First-principles data

PBEsol on HSE06 geometries predicts that the C_O-C_O associate in low quartz (SiO2) (charge -1, spin 1/2, about C1 symmetry, nucleus: Si with 3 O at 1.62 to 1.64 Å and 1 C at 1.80 Å, 1.8 Å from the atom with the most spin) (remark: the isotropic part lacks core polarization) has an isotropic ²⁹Si hyperfine coupling a of 11.2 MHz and an axial ²⁹Si hyperfine coupling b (A∥ = a + 2b) of -2.50 MHz.
CCSD(T)//ωB97X-D3(BJ) gives Cu(NH2)⁺ formation from gas-phase CuCl(NH2) (e⁻ + CuCl(NH2) → Cu(NH2)⁺ + Cl + 2e⁻) (remark: not checked against measurements) a thermochemical threshold energy at 0 K of 11.34 eV.
optB88-vdW//rev-vdW-DF2 gives AlClI2 on the Al/Sc-terminated (111) surface of Al3Sc (remark: the same calculation in rev-vdW-DF2 missed its lab check on binding energies) a harmonic free energy of adsorption at 10 Pa (200 °C) of -1.02 eV, a harmonic free energy of adsorption at 10 Pa (300 °C) of -0.76 eV and a harmonic free energy of adsorption at 10 Pa (400 °C) of -0.50 eV.
r²SCAN gives an In atom (bonded to 6 O at 2.03 to 2.27 Å) in amorphous InGaZnO4 quenched at 270 K/ps (defect-free, melt-quenched sample 3) (remark: such values missed their lab check, which had only other elements; a learned potential made the glass) a quadrupole coupling C_Q of ¹¹⁵In of 234 MHz and a field-gradient asymmetry η of 0.67.
optB88-vdW//rev-vdW-DF2 gives the splitting of surface-bound C2H2 into 2 surface-bound CH fragments on rhodium(111) with a pre-existing nitrogen coverage of 4.0 atoms per nm² (A = 1.01 nm²) (remark: the same calculation in rev-vdW-DF2 missed its lab check on clean surfaces' barriers; the saddle has no imaginary mode on a rigid slab; any barrier to entering the layer is left out; DFT didn't follow the whole path) an energy of the transition state relative to the gas-phase reactant of -1.71 eV.
r²SCAN gives a self-trapped hole center in the peroxide configuration (q = +2) in amorphous In-Ga-Zn oxide (2:1:3 cation ratio) (charge +2, as a peroxide ion, with O bonded to Zn at 2.03 Å, In at 2.19 Å, In at 2.32 Å, and O bonded to In at 2.18 Å, In at 2.28 Å, In at 2.46 Å) (remark: a learned potential made the glass; the holes would rather be in the valence band) a O-O bond length of 1.514 Å, a highest harmonic wavenumber of the defect's atoms, with the host held of 814 cm-1 and a mean Bader charge of that O of -0.72 e.
r2SCAN ΔSCF gives a Ti atom (bonded to 6 N at 1.88 to 2.41 Å; bonded to the added N; 0.3 Å outside the electrode's outer plane against the amorphous HfO2) at interstitial N (2.1 Å into the amorphous HfO2 from the electrode's outer plane) in a stack of a-HfO2 and a-SiO2 between two TiN(001) electrodes (+1.7 O/nm²) (remark: atoms' shifts narrowly missed their lab check; one small model of the interface; includes a wider rearrangement of the stack) a core-level Ti 2p3/2 binding energy (from the Fermi level, calibrated to one measured line) of 455.82 eV and a core-level Ti 2p binding-energy shift (relative to the mean line inside the electrode without the defect) of 0.69 eV.
optB88-vdW//rev-vdW-DF2 gives SiHN(C(CH3)(NCH3))(CH3)(a) fragmentation to SiN(C(CH3)(NCH3))(CH3)(a) + H(a) on (111)-oriented NiSi2 with a terminating layer of Si (remark: not checked against measurements) a reaction energy (each species adsorbed separately) of 0.06 eV.
r2SCAN-D4//PBE0-D3(BJ) gives the gas-phase reaction Cd(NEtMe)2 → Cd(NEtMe) + NEtMe (remark: not checked against measurements) a bond dissociation enthalpy at 298 K of 189.4 kJ/mol.
r2SCAN+rVV10 on r2SCAN geometries gives an added Ru atom in a-SiCN:H (H content 39 at.%) (charge state +3, E_F at midgap, averaged over the lowest-energy site of each cell) (remark: not checked against measurements; the glass is a bond-switching model; charge or spin leaves the guest in some cells; an electronic state is unsure; the glass settled further in some cells) a solution energy (against bulk Ru) of 7.76 eV and a solution energy (against a free Ru atom) of 1.08 eV.
rev-vdW-DF2//r2SCAN+rVV10 gives the reaction Al* + F* + H2(g) → AlH* + HF(g) at a top Al atom (originally bonded to 3 F and 3 O) on α-Al2O3(0001) slab with a fluorinated surface holding 10.2 F per nm² (rebuilt surface structure, A_cell = 1.37 nm²) (remark: not checked against measurements; a state may be metastable; the starting site has a lower form; the surface has many rebuilt forms, and lower ones may exist) a reaction energy of the ligand's uptake of 1.71 eV.
DD-RSH-CAM predicts that the point defect Cr_C in 4H-SiC (2a site, CN = 4 (Si), d_avg = 1.89 Å) has a distance from the Cr atom to its nearest neighbour, Si (charge 0) of 2.17 Å, a displacement of the Cr atom from the lattice site (charge 0) of 1.13 Å, a distance from the Cr atom to its nearest neighbour, Si (charge -1) of 2.11 Å and a displacement of the Cr atom from the lattice site (charge -1) of 1.11 Å.
scalar-relativistic MP2 predicts that the Ir–Tl pair (neutral atoms, isolated) (lowest-energy state found, with respect to the isolated atoms) (remark: not checked against measurements; lacks spin-orbit coupling, which matters here) has an interaction energy (1.2 Å apart) of 150.0 eV, an interaction energy (1.3 Å apart) of 96.26 eV, an interaction energy (1.4 Å apart) of 61.57 eV, an interaction energy (1.5 Å apart) of 38.85 eV, an interaction energy (1.6 Å apart) of 23.88 eV and an interaction energy (2 Å apart) of 1.161 eV.
CCSD(T)//ωB97X-D3(BJ) predicts that the WCl2 + Cl⁺ + 2e⁻ channel in the electron ionization of gas-phase WCl3 (remark: not checked against measurements; a ground state's spin is unsure) has a thermochemical threshold energy at 0 K of 17.27 eV.
r2SCAN+rVV10 predicts that a free-standing (110) slab of monoclinic (P21/c) ZrO2 with 8 cation layers (1 O replaced by 2 F apiece on each surface per 39 Å² cell) (remark: not checked against measurements) has an effective coordination number in cation layer 1 (counted from the surface, mean of both faces) of 5.8, an effective coordination number in cation layer 2 (counted from the surface, mean of both faces) of 6.75, an effective coordination number in cation layer 3 (counted from the surface, mean of both faces) of 6.7 and an effective coordination number in cation layer 4 (counted from the surface, mean of both faces) of 6.7.
rev-vdW-DF2 predicts that the elementary step *BH → *B + *H on Mo(321) (remark: not checked against measurements) has a reaction energy (each species adsorbed separately) of -0.02 eV.
rev-vdW-DF2 gives an ordered monolayer of the phosphonic acid C10H6F17O3P (R-PO(OH)2 → RPO3* + H2, R = 1H,1H,2H,2H-perfluorodecyl) on adsorbate-free Cu(111) surface (3.64 molecules/nm², 2 per cell) (remark: this kind of calculation missed its lab check; such tilts were far too large) a mean tilt of the tails from the surface normal of 29.5 degrees.
r²SCAN predicts that an O atom (bonded to 1 In and 2 Ga; 3.00 Å from the defect) at interstitial H (charge -1; as H on metal; nearest metals Zn at 1.6 Å, Ga at 2.6 Å, Ga at 2.7 Å, Ga at 3.1 Å and Ga at 3.1 Å) in In-Ga-Zn oxide (amorphous, 2:3:1 metal atomic ratio) (remark: not checked against measurements; a learned potential made the glass; usually not the lowest form at this charge; without the cell's charged background, about 0.2 eV higher per unit of positive charge; with the core hole its sign may differ) has an initial-state O 1s binding-energy shift (relative to its element's mean in the defect-free film) of -0.04 eV and an initial-state O 1s binding-energy shift (relative to the same atom without the defect) of -0.01 eV.
r2SCAN+rVV10 on rescaled r2SCAN geometries gives the point defect Cl_i in orthorhombic TiSi2 (space group Fddd, orthorhombic) (Cl on the Si site with the host atom pushed off it, p(Cl2) = 1 bar, assuming no compound formation) (remark: not checked against measurements) a log10 of the solubility in Cl atoms per host atom (100 °C) of -49.1, a log10 of the solubility in Cl atoms per host atom (400 °C) of -29.3 and a log10 of the solubility in Cl atoms per host atom (800 °C) of -20.0.
HSE predicts that the point defect Ru_Hf in hafnon (HfSiO4) has a zero phonon line (hole capture at charge -2) of 4.56 eV, a relaxation energy (hole capture at charge -2) of 0.79 eV, a mean phonon energy (hole capture at charge -2) of 87 meV, a lower bound on the Huang Rhys factor (hole capture at charge -2) of 9.1, a classical barrier to nonradiative capture (hole capture at charge -2) of 4.50 eV and an emission peak if radiative (hole capture at charge -2) of 3.77 eV.
HSE predicts that N-doped amorphous In-Zn-O (one N_O, In:Zn = 2:1) (average over 3 sites with 2 In and 2 Zn in the first shell of the replaced oxygen) (remark: a learned potential made the glass; not checked against measurements, and a related check on crystals missed; the RPA puts such levels lower in energy) has a transition level below conduction band (+1/-1) of 0.49 eV.
r2SCAN+rVV10 gives N2O adsorbed on fluorinated monoclinic HfO2(-111), with 18.3 F per nm² (coverage 0.76 per nm², intact) (remark: the surface is metastable, as it has a lower form) a deformation energy of the surface of 0.13 eV, a deformation energy of the adsorbate of 0.01 eV, an interaction energy of the deformed adsorbate and surface of -0.52 eV, a nonlocal dispersion term of the adsorption energy of -0.21 eV, a zero-point energy change on adsorption of 0.03 eV and a highest harmonic wavenumber of the adsorbate of 2360 cm-1.
ωB97M-V//r2SCAN+rVV10 gives the reaction [C4H9O3P]H* + HfCl4 → [C4H9O3P]HfCl3* + HCl at a full inhibitor layer of butylphosphonic acid (bound by BuPO3H2 + H* → PC4H10O3* + H2; 5.1 per nm²), less one molecule per cell, on H/Si(100)-(2×1) at one H per dimer atom (supercell area of 1.18 nm²) (remark: not checked against measurements) a reaction energy (from the separated reactants to the separated products) of -0.01 eV.
transition-state theory on r2SCAN+rVV10 (no better than guessing on published processes) gives the initial uptake of MoO2Cl2 after the inhibitor butanethiol (100 Pa; a layer with a one-molecule gap in each cell wherever it stays) on a-WO3 vs. a-HfO2 substrate pair (the former modeling W native oxide with 4.1 OH/nm², the latter with 6.7 OH/nm²) (precursor partial pressure 10 Pa) (remark: this method missed its lab check on sticking probabilities; first steps on ideal surfaces, not a film's selectivity; one patch of a glass that a learned potential made; the limits are for a further step that takes 1 s or no time; this approach missed its lab check on selectivity; uptake on oxidised W is rough) a lower limit of log10 of the uptake rate on oxidised W over that on HfO2 (250 °C) of -2.2 and a upper limit of log10 of the uptake rate on oxidised W over that on HfO2 (250 °C) of -0.5.
r2SCAN+rVV10 gives the reaction CH3* + H* → CH4(g) (recombinative desorption) at two bonded surface atoms (Ga-CH3 and N-H) on otherwise bare GaN(10-10) with its in-plane lattice constants changed by −3.0% (surface supercell of 1.24 nm²) (remark: not checked against measurements) a reaction energy (to the separated products) of 1.74 eV, a reaction energy (to the adsorbed products, before desorption) of 1.47 eV and a desorption energy of the gaseous product of 0.28 eV.
r²SCAN predicts that a Zn atom (bonded to 4 O; 3.27 Å from the defect) at an O vacancy (charge 0; the missing O was bonded to 1 In, 1 Ga and 1 Zn; nearest metals Ga at 1.4 Å, In at 1.8 Å, Zn at 2.4 Å, Zn at 3.2 Å and Zn at 3.3 Å) in In-Ga-Zn oxide (amorphous, 1:1:2 metal atomic ratio) (remark: not checked against measurements; a learned potential made the glass; with the core hole its sign may differ) has an initial-state Zn 1s binding-energy shift (relative to its element's mean in the defect-free film) of -0.46 eV and an initial-state Zn 1s binding-energy shift (relative to the same atom without the defect) of -0.09 eV.
DFT-LDA gives Gd-substituted wurtzite Al0.83Sc0.17N (8.33% cation-site substitution) (no applied stress, one SQS realization with cell contents Al36Sc8Gd4N48) (remark: the same calculation in r2SCAN+rVV10 missed its lab check) an optical permittivity perpendicular to c of 5.30 and an optical permittivity along c of 5.52.
r2SCAN+rVV10 gives a Cl atom (in Cl4Mo; bonded to Mo; one of 2 alike) of the adsorbed product of the step MoCl5 → MoCl4* + Cl* on bare Al(111) slab (coverage = 0.91/nm2) (remark: the product may have lower forms) a bond length Cl-Mo of 2.42 Å and a height above the adsorbate-free surface's top heavy atom of 2.6 Å.
PBE0-D3(BJ)//ωB97X-D3(BJ) predicts that the dipolar dissociation (DD) channel e⁻ + SiH2(NH2)2 → H⁻ + [SiH(NH2)2]⁺ + e⁻ (gas phase) (remark: not checked against measurements) has a thermochemical threshold energy at 0 K of 9.09 eV.
PBEsol on rescaled r2SCAN geometries predicts that a freestanding 0.55-nm-thick (0001)-oriented thin film of hexagonal Pd2Si (space group P-62m, hexagonal) (3-atomic-layer slab, Pd/Si-terminated on both sides with an as-cut spacing of 1.75 Å to the next Pd/Si layer, transport along [11-20] at 300 K) (remark: not checked against measurements) has a ballistic conductance per width of 5.21 G₀/nm, a ballistic conductance per cross-sectional area of 0.746 ×10¹⁵ S/m², a ratio to the bulk's ballistic conductance per area of 2.11 and a ratio to the bulk's conductivity (at the same constant relaxation time) of 1.35.
r²SCAN predicts that orthorhombic CaAuSn (space group Imm2, orthorhombic) (crystal structure from r²SCAN, cell edges a, b, c in order of increasing length) has a ballistic conductance per area (across the (001) plane) of 0.212 ×10¹⁵ S/m², a ballistic conductance per area (across the (100) plane) of 0.247 ×10¹⁵ S/m², a ballistic conductance per area (across the (010) plane) of 0.358 ×10¹⁵ S/m², a ballistic conductance per area (across the (110) plane) of 0.294 ×10¹⁵ S/m², a ballistic conductance per area (across the (101) plane) of 0.235 ×10¹⁵ S/m² and a ballistic conductance per area (across the (011) plane) of 0.320 ×10¹⁵ S/m².
scalar-relativistic PBE0 predicts that the P–Hg pair (neutral atoms, isolated) (lowest-energy state found, with respect to the isolated atoms) (remark: not checked against measurements) has an interaction energy (0.25 Å apart) of 11082.3 eV, an interaction energy (0.3 Å apart) of 7102.3 eV, an interaction energy (0.35 Å apart) of 4785.1 eV, an interaction energy (0.4 Å apart) of 3332.9 eV, an interaction energy (0.45 Å apart) of 2369.3 eV and an interaction energy (0.5 Å apart) of 1719.1 eV.